an isolated pair of neutral Te and Au atoms (lowest electronic state found, classical scattering by the repulsive part of the potential, Au striking Te at rest, by laboratory energy) was studied in scalar-relativistic r2SCAN (remark: not checked against measurements), where its nuclear stopping cross section (at 254 eV) equals 699 eV Å², its nuclear stopping cross section (at 763 eV) equals 1410 eV Å², its nuclear stopping cross section (at 2544 eV) equals 2730 eV Å² and its nuclear stopping cross section (at 7631 eV) equals 4600 eV Å². an isolated system of one neutral silicon atom and one neutral calcium atom (lowest electronic state found, classical scattering, repulsive part of the potential, Ca projectile on a stationary Si target, lab-frame energy) was studied in scalar-relativistic r2SCAN (remark: not checked against measurements), where its nuclear stopping cross section (at 243 eV) equals 392 eV Å², its nuclear stopping cross section (at 728 eV) equals 651 eV Å², its nuclear stopping cross section (at 2427 eV) equals 930 eV Å² and its nuclear stopping cross section (at 7281 eV) equals 1210 eV Å². Within scalar-relativistic r2SCAN, an isolated pair of neutral H and S atoms (lowest electronic state found, classical scattering by the repulsive part of the potential, H striking S at rest, by laboratory energy) (remark: not checked against measurements) is found to have a nuclear stopping cross section (at 103 eV) of 4.49 eV Å², a nuclear stopping cross section (at 309 eV) of 5.21 eV Å², a nuclear stopping cross section (at 1031 eV) of 4.79 eV Å² and a nuclear stopping cross section (at 3094 eV) of 3.68 eV Å². an isolated system of one neutral nickel atom and one neutral technetium atom (lowest electronic state found, classical scattering, repulsive part of the potential, Ni projectile on a stationary Tc target, lab-frame energy) was studied in scalar-relativistic r2SCAN (remark: not checked against measurements), where its nuclear stopping cross section (at 160 eV) equals 279 eV Å², its nuclear stopping cross section (at 480 eV) equals 539 eV Å², its nuclear stopping cross section (at 1599 eV) equals 1030 eV Å² and its nuclear stopping cross section (at 4798 eV) equals 1670 eV Å². an isolated system of one neutral palladium atom and one neutral thallium atom (lowest electronic state found, classical scattering, repulsive part of the potential, Pd projectile on a stationary Tl target, lab-frame energy) was studied in scalar-relativistic r2SCAN (remark: not checked against measurements), where its nuclear stopping cross section (at 152 eV) equals 391 eV Å², its nuclear stopping cross section (at 456 eV) equals 767 eV Å², its nuclear stopping cross section (at 1521 eV) equals 1470 eV Å² and its nuclear stopping cross section (at 4562 eV) equals 2480 eV Å². Within scalar-relativistic r2SCAN, an isolated system of one neutral carbon atom and one neutral chlorine atom (lowest electronic state found, classical scattering, repulsive part of the potential, Cl projectile on a stationary C target, lab-frame energy) (remark: not checked against measurements) is found to have a nuclear stopping cross section (at 395 eV) of 300 eV Å², a nuclear stopping cross section (at 1185 eV) of 474 eV Å², a nuclear stopping cross section (at 3951 eV) of 632 eV Å² and a nuclear stopping cross section (at 11854 eV) of 721 eV Å². Within scalar-relativistic r2SCAN, an isolated pair of neutral Se and Cs atoms (lowest electronic state found, classical scattering by the repulsive part of the potential, Cs striking Se at rest, by laboratory energy) (remark: not checked against measurements) is found to have a nuclear stopping cross section (at 268 eV) of 684 eV Å², a nuclear stopping cross section (at 805 eV) of 1250 eV Å², a nuclear stopping cross section (at 2683 eV) of 2260 eV Å² and a nuclear stopping cross section (at 8049 eV) of 3530 eV Å². an isolated system of one neutral strontium atom and one neutral tin atom (lowest electronic state found, classical scattering, repulsive part of the potential, Sn projectile on a stationary Sr target, lab-frame energy) was studied in scalar-relativistic r2SCAN (remark: not checked against measurements), where its nuclear stopping cross section (at 235 eV) equals 621 eV Å², its nuclear stopping cross section (at 706 eV) equals 1140 eV Å², its nuclear stopping cross section (at 2355 eV) equals 2110 eV Å² and its nuclear stopping cross section (at 7064 eV) equals 3330 eV Å². an isolated system of one neutral titanium atom and one neutral iron atom (lowest electronic state found, classical scattering, repulsive part of the potential, Fe projectile on a stationary Ti target, lab-frame energy) was studied in scalar-relativistic r2SCAN (remark: not checked against measurements), where its nuclear stopping cross section (at 217 eV) equals 298 eV Å², its nuclear stopping cross section (at 650 eV) equals 569 eV Å², its nuclear stopping cross section (at 2167 eV) equals 1060 eV Å² and its nuclear stopping cross section (at 6500 eV) equals 1610 eV Å². Within scalar-relativistic r2SCAN, an isolated system of one neutral manganese atom and one neutral tantalum atom (lowest electronic state found, classical scattering, repulsive part of the potential, Mn projectile on a stationary Ta target, lab-frame energy) (remark: not checked against measurements) is found to have a nuclear stopping cross section (at 130 eV) of 176 eV Å², a nuclear stopping cross section (at 391 eV) of 354 eV Å², a nuclear stopping cross section (at 1304 eV) of 700 eV Å² and a nuclear stopping cross section (at 3911 eV) of 1160 eV Å². Within scalar-relativistic r2SCAN, an isolated pair of neutral Mg and Mo atoms (lowest electronic state found, classical scattering by the repulsive part of the potential, Mg striking Mo at rest, by laboratory energy) (remark: not checked against measurements) is found to have a nuclear stopping cross section (at 125 eV) of 149 eV Å², a nuclear stopping cross section (at 376 eV) of 252 eV Å², a nuclear stopping cross section (at 1253 eV) of 406 eV Å² and a nuclear stopping cross section (at 3760 eV) of 575 eV Å². an isolated pair of neutral Hf and Pt atoms (lowest electronic state found, classical scattering by the repulsive part of the potential, Hf striking Pt at rest, by laboratory energy) was studied in scalar-relativistic r2SCAN (remark: not checked against measurements), where its nuclear stopping cross section (at 191 eV) equals 492 eV Å², its nuclear stopping cross section (at 574 eV) equals 1010 eV Å², its nuclear stopping cross section (at 1915 eV) equals 2060 eV Å² and its nuclear stopping cross section (at 5745 eV) equals 3670 eV Å².